First-principles data

TiNiAu (I4mm); DFT (r2SCAN); volume 14.4 Å³/atom